Computed values

B3N2P (P3m1)
functional: PET-OMat-S (machine-learned potential)
shear modulus (Hill average): 178.8 GPa
Young's modulus (Hill average): 431.5 GPa
elastic constant C11: 420.8 GPa
elastic constant C12: 128.0 GPa
elastic constant C13: 125.2 GPa
elastic constant C33: 648.9 GPa

InPtBa (P$\bar{6}$m2, no. 187)
functional: PBEsol
volume: 28.8 Å³ per atom